Simulation summary

r2SCAN meta-GGA run on Al1 Ir1 Ru1 Ti1 in #35, neutral Ir-on-Ru antisite (Ir_Ru), under +3.6% of biaxial strain in the (110) plane, 32-atom cell, from the pure elements (remark: doubtful: it includes the strain energy of another functional's geometry) finished: defect formation enthalpy ΔHf = -0.01 eV
PBE+D3(BJ) run on HfTe2 in P-3m1, neutral O interstitial, 27-atom cell, Hf-rich (remark: doubtful) finished: defect formation enthalpy ΔHf = -2.27 eV
DFT (PBEsol) run on Mn1 Ru3 in #194, neutral Ru-on-Mn antisite (Ru_Mn), 24-atom cell, Mn-rich finished: defect formation enthalpy ΔHf = 0.19 eV
r2SCAN meta-GGA run on C1 Si1 Ta1 W1 in #2, neutral Ta vacancy defect (Vac_Ta) (16-fold site), under +1.2% of biaxial strain in the (001) plane (on the ordered crystal's own axes), 24-atom cell, from the pure elements (remark: doubtful: it includes the strain energy of another functional's geometry) finished: defect formation enthalpy ΔHf = 1.44 eV